Simulation summary

1. PtK2SeS in Pmmm, orthorhombic, -0.8% (001) biaxial strain: PET-OMat-S (machine-learned potential) volume per atom 26.2 A^3/atom
2. hcp Co in P63/mmc, +2% uniaxial strain along [0001], other dimensions held: PBEsol calculated band gap 0.00 eV; vs observed: unstrained Co (P63/mmc): band gap 0 eV (a metal, no gap)
3. MoSSe in P-6m2, hexagonal, uniaxial strain ε = -0.8% along [1-100]: GFN1-xTB (tight binding) (remark: doubtful: it relaxed to a cell whose proportions differ from the given one's by over 8%) lowest optical-branch frequency at the BZ center (negative for an imaginary mode) 18.48 cm-1
4. Al2PAs in R3m: GFN1-xTB (tight binding) elastic stiffness c44 29.46 GPa
5. Cr3InO4Cl4, two-dimensional structure, biaxial in-plane strain ε = +1.5%: PBE calculated band gap 1.18 eV
6. MoSnInYS8 in I-4m2, tetragonal, 1.5 GPa: PET-MAD-S 1.6 (machine-learned potential) volume per atom 24.7 A^3/atom
7. SiO2 in C2, monoclinic: PBEsol (remark: doubtful) m_h* (harmonic average over directions) 4.661 m₀
8. NiW in R-3m, rhombohedral: EAM (force field) G_H 29.97 GPa, Hill-averaged Young's modulus 83.75 GPa, elastic stiffness c11 220.5 GPa, elastic stiffness c12 114.3 GPa, elastic stiffness c13 80.45 GPa, elastic stiffness c33 233.4 GPa